Simulation summary

| Formula | System | Functional | Remark | Result |
|---|---|---|---|---|
| Hf0.5Zr0.5O2:Sr (Pca2₁, 3.12% cation-site substitution, 1.56% of O sites vacant for charge balance) | (111) layer under equibiaxial strain of +2%, one Zr16Hf15SrO63 special quasi-random cell, domain-wall-free switching with interchange of spacer and polar sublayers | r²SCAN+rVV10 | not checked against measurements | energy of the switched state referenced to the as-built state, dopants staying on the same sites 11.5 meV per formula unit; c-axis spontaneous polarization, half the polarization change on switching 44.7 μC/cm²; out-of-plane spontaneous polarization 25.4 μC/cm² |
| polar orthorhombic (Pca21) ZrO2 with Sr on 6.25% of the cation sites and Nb on 12.5% of the cation sites | stress-free, one quasi-random Zr26Nb4Sr2O64 cell, uniform polarization reversal with the polar and spacer layers swapping roles | r²SCAN | not checked against measurements | energy of the switched state referenced to the as-built state, dopants staying on the same sites 4.9 meV per formula unit; c-axis spontaneous polarization, half the polarization change on switching 44.5 μC/cm² |
| Sn-alloyed polar Pca2₁ ZrO2 with Sn on 6.25% of cation sites | (111) layer under equibiaxial strain of +2%, one Zr30Sn2O64 special quasi-random cell, domain-wall-free switching with interchange of spacer and polar sublayers | PBEsol | not checked against measurements | energy of the switched state referenced to the as-built state, dopants staying on the same sites 0.0 meV per formula unit; c-axis spontaneous polarization, half the polarization change on switching 44.5 μC/cm² |
| polar orthorhombic (Pca21) HfO2 with Al on 12.5% of the cation sites and compensating vacancies on 3.12% of the O sites | (001) film at 0% biaxial strain, one quasi-random Hf28Al4O62 cell, uniform polarization reversal through the tetragonal structure | PBEsol | not checked against measurements; a more distorted form of the stress-free polar phase is lower; the tetragonal structure is distorted | energy of the switched state referenced to the as-built state, dopants staying on the same sites 9.6 meV per formula unit; c-axis spontaneous polarization, half the polarization change on switching 34.5 μC/cm² |